Calculated properties

hexagonal NbSc2B6 in P6/mmm, #191
functional: r2SCAN
formation enthalpy: -0.95 eV atom⁻¹

rhombohedral Bi2ZrCa in R-3m, #166
functional: r2SCAN-L
remark: doubtful: it includes the strain energy of another functional's geometry
formation enthalpy: -0.64 eV atom⁻¹

monoclinic AlSn3Ca2 in Cm, #8
functional: r2SCAN+SOC
formation enthalpy: -0.43 eV atom⁻¹

Y2NiCu in Amm2
functional: HSE06
formation enthalpy: -0.34 eV atom⁻¹

Pb3Sn2Se5 in R-3m
functional: PBEsol
formation enthalpy: -0.50 eV atom⁻¹

monoclinic PtHfS2Se2 in C2/m, #12
functional: r2SCAN
remark: doubtful: it includes the strain energy of another functional's geometry
formation enthalpy: -1.01 eV atom⁻¹

V4AgCuC2 in P-6m2
functional: PBEsol
formation enthalpy: -0.29 eV atom⁻¹

tetragonal SnCa2SiAs4 in I-4, #82
functional: PBEsol
formation enthalpy: -0.51 eV atom⁻¹